Computed values

formula & symmetry & method & shear modulus [GPa] & Young's modulus [GPa] & Poisson ratio & density [g/cm³] & hydrostatic bulk modulus [GPa] & universal anisotropy index & lab value \\
\hline
K2ZnO2 & Ibam & r2SCAN & 14.5 & 39.8 & 0.37 & 3.49 & 51.5 & 1.8 & density 3.45 g/cm³ (single crystal, X-ray density) \\
Sr2CuAgSb2 & P-6m2 & r2SCAN+rVV10 & 35.0 & 85.9 & 0.23 & 6.06 & 48.6 & 0.41 & - \\
C$_8$H$_{12}$N$_2$O$_2$ & P2$_1$/c & r2SCAN+rVV10 & 6.4 & 16.6 & 0.31 & 1.45 & 13.4 & 3.9 & - \\
Ga$_3$Co$_2$Sc & Cmcm & r2SCAN & 53.7 & 139 & 0.30 & 7.05 & 115 & 0.61 & - \\
tetragonal PbTeO$_3$ & - & r2SCAN & 21.0 & 52.6 & 0.25 & 7.37 & 35.8 & 1.7 & PbTeO3 (plumbotellurite): density 7.16 g/cm³ (X-ray) \\
Al$_3$Co$_4$Ge & Pmmm & r2SCAN & 114 & 284 & 0.25 & 7.02 & 186 & 0.25 & - \\
MoVO$_5$ & Cm & r2SCAN+U+rVV10 & 45.6 & 119 & 0.30 & 4.18 & 80.6 & 1.7 & - \\
Co$_3$ScC & Pm$\bar{3}$m & r2SCAN & 91.6 & 234 & 0.28 & 6.90 & 174 & 0.65 & - \\
RhScF$_6$ & R$\bar{3}$ & r2SCAN & 29.7 & 65.0 & 0.09 & 4.11 & 21.9 & 4.4 & - \\
Pt$_4$RhY & Cmmm & r2SCAN & 85.4 & 225 & 0.32 & 15.2 & 206 & 0.19 & - \\
Ni5AlP & P4/mmm & r2SCAN & 104 & 267 & 0.28 & 7.45 & 206 & 0.19 & - \\
Y3Rh2Ir7 & R-3m & r2SCAN & 72.7 & 196 & 0.35 & 14.5 & 221 & 1.1 & - \\